DFT results

## Sn3Pb3Si2 in Pmm2, no. 25, P = 2 GPa
r2SCAN meta-GGA results
DOS near E_F (about ±0.2 eV): 0.143 states/eV per atom

## In5GaN3As3 in Cm, no. 8
GGA-PBE results
calculated VBM–CBM gap: 0.0 eV

## CuAlCr4S8 in F-43m, -1% biaxial strain in the (111) plane
GGA-PBE results
net magnetic moment μ: 0.9 μB per atom

## CsCl-type TiRu, biaxially strained by -2.4% in the (001) plane, cell otherwise fixed
GGA-PBE results
DOS near E_F (about ±0.2 eV): 0.259 states/eV per atom
⟨v_F⟩: 7.349 10⁵ m/s
strain energy: 31.17 meV atom⁻¹
average of the two in-plane principal stresses (tension taken as positive): -14.21 GPa

## Sc3C2Br in P-3m1, no. 164, constrained to the Sc3C2Cl lattice
r2SCAN meta-GGA results
softest optical mode frequency at q = 0 (negative if unstable): 101.9 1/cm

## Rb2PbCdCl6 in P4/mmm
HSE06@PBE results
calculated VBM–CBM gap: 1.8 eV

## Ge2HfTiO6 in I4mm, no. 107
r2SCAN meta-GGA results
formation energy from the elements: -2.4 eV atom⁻¹

## CuGaSTe in R3m, no. 160, +2% strain along the [0001] axis, no transverse cell relaxation
PET-MAD-S 1.6 (machine-learned potential) results
remark: without LO-TO splitting
top zone-centre optical mode: 370 1/cm